At the PW6B95-D3(BJ)//ωB97X-D3(BJ) level, the gas-phase oxidative addition Pt(CH3)2(CO) + HCl → PtH(CH3)2Cl(CO) (remark: the same calculation in ωB97M-V missed its lab check on activation energies) shows an activation enthalpy at 298 K (from separated reactants, singlet path) of 0.1 kJ/mol.
At the ωB97M-V//ωB97X-D3(BJ) level, the SiCl3 + HCl abstraction channel of the gas-phase Cl + SiHCl3 reaction (remark: this method missed its lab check on activation energies) shows an activation enthalpy at 298 K (from separated reactants, doublet path) of -3.5 kJ/mol.
At the CCSD(T)//PBE0-D3(BJ) level, the gas-phase reaction AsH2(NEtMe) → AsH + HNEtMe (remark: not checked against measurements; the products need a change of spin) shows an activation enthalpy at 298 K (one step) of 169.6 kJ/mol.
According to r2SCAN-D4//PBE0-D3(BJ), the gas-phase reaction Ti(C5Me5)Et3 → Ti(C5Me5)HEt2 + C2H4 (remark: not checked against measurements) has an activation enthalpy at 298 K (one step) of 138.3 kJ/mol.